Computed values

When orthorhombic Li$_{2}$Ga (Cmcm, orthorhombic) is calculated with DFT-r2SCAN, the colour CIELAB (L*) is 71, the colour CIELAB (a*) is 0.00, the colour CIELAB (b*) is -1 and the colour CIELAB (C*) is 1.

When CsUCl5 (C2/c) is calculated with r2SCAN+U, the electron mass (along a) is 28 m_e.

When monoclinic Pb$_{2}$PtPuO$_{6}$ (C2/m, monoclinic) is calculated with r2SCAN+U, the sizes of spin moments (with spin-orbit coupling, Pt) is 0.18 μB and the sizes of spin moments (with spin-orbit coupling, Pu) is 2.43 μB.

When monoclinic La$_{8}$NiAu$_{2}$ (C2/m, monoclinic) is calculated with DFT-r2SCAN, the unscreened plasma energy of free electrons is 2.39 eV, the least unscreened plasma energy over polarisations is 2.12 eV, the lowest plasmon is 10.92 eV, the plasmonic quality −ε1/ε2 at 633 nm is 0.45, the sunlight absorbed by an opaque piece is 34 % and the daylight through a 10 nm film is 21 %.

We ran r2SCAN+U+rVV10 on trigonal KAgCrBr$_{6}$ (P312, trigonal) and found that its nearest neighbours (Cr–Br) is 2.52 Å, its nearest neighbours (Ag–Br) is 2.73 Å and its nearest neighbours (K–Br) is 3.20 Å.

When monoclinic CsAg(NO$_{3}$)$_{2}$ (C2/m, monoclinic) is calculated with DFT-r2SCAN, the energy of formation is -0.69 eV/atom.

When monoclinic LaBeThN$_{3}$ (P2$_{1}$/m, monoclinic) is calculated with r2SCAN shifted to the HSE06 gap, the refractive index at long wavelengths is 2.65, the electronic permittivity is 7.01, the refractive index at 589 nm is 2.92, the birefringence at long wavelengths is 0.086, the birefringence at 589 nm is 0.205 and the onset of direct absorption at 1 per μm is 1.98 eV.

We ran r2SCAN+U on orthorhombic FrCoO$_{2}$ (Cmcm, orthorhombic) and found that its distance to the next valence band of its spin is 0.62 eV.